Compound  System  Theory  Remark  Result
amorphous MoO3 with 4.1 × 10¹⁴ OH/cm² (model of Mo native oxide)  H2O adsorbed on a full inhibitor layer of butanethiol (bound by BuSH + OH* → C4H9S* + H2O; 4.1 per nm²), 1.46 nm² periodic slab model  transition-state theory on r2SCAN+rVV10  this method missed its lab check on layers' densities and losses; one patch of a glass that a learned potential made  Arrhenius Ea for molecular desorption at 250 °C 0.56 eV; log10 A (s⁻¹), molecular desorption, 250 °C 15.8; lg(k_des/s⁻¹), molecular desorption, T = 150 °C 9.1; lg(k_des/s⁻¹), molecular desorption, T = 250 °C 10.4; lg(k_des/s⁻¹), molecular desorption, T = 350 °C 11.2; lg(k_des/s⁻¹), molecular desorption, T = 450 °C 11.8
bare (110) face of tungsten  tetrakis(dimethylamido)hafnium adsorbed on a full inhibitor layer of imidazole (bound by imidazole → C3H3N2* + ½ H2; 6.1 per nm²), less one molecule per cell,, 1.48 nm² periodic slab model  transition-state theory on r2SCAN+rVV10  not checked against measurements; the inhibitors move aside, over an unknown barrier; with estimated vibrations  Arrhenius Ea for molecular desorption at 250 °C 1.09 eV; log10 A (s⁻¹), molecular desorption, 250 °C 19.1; lg(k_des/s⁻¹), molecular desorption, T = 150 °C 6.1; lg(k_des/s⁻¹), molecular desorption, T = 250 °C 8.6; lg(k_des/s⁻¹), molecular desorption, T = 350 °C 10.3
amorphous HfO2 surface with an OH density of 6.7 nm⁻²  diethylzinc adsorbed on a full inhibitor layer of aniline (bound by aniline + OH* → C6H6N* + H2O; 4.2 per nm²), less one molecule per cell,, 1.19 nm² periodic slab model  transition-state theory on ωB97M-V//r2SCAN+rVV10  not checked against measurements; one patch of a glass that a learned potential made; with estimated vibrations  Arrhenius Ea for molecular desorption at 250 °C 0.78 eV; lg(k_des/s⁻¹), molecular desorption, T = 150 °C 7.7; lg(k_des/s⁻¹), molecular desorption, T = 250 °C 9.5; lg(k_des/s⁻¹), molecular desorption, T = 350 °C 10.7
amorphous SiO2 surface with an OH density of 4.1 nm⁻²  Si(NCO)4 adsorbed on a full inhibitor layer of (dimethylamino)trimethylsilane (bound by SiMe3(NMe2) + H* → SiC3H9* + C2H7N; 2.8 per nm²), less one molecule per cell,, 1.45 nm² periodic slab model  transition-state theory on optB88-vdW//r2SCAN+rVV10  not checked against measurements; one patch of a glass that a learned potential made; the slab has a lower form; with estimated vibrations  Arrhenius Ea for molecular desorption at 250 °C 0.99 eV; lg(k_des/s⁻¹), molecular desorption, T = 150 °C 6.0; lg(k_des/s⁻¹), molecular desorption, T = 250 °C 8.3; lg(k_des/s⁻¹), molecular desorption, T = 350 °C 9.8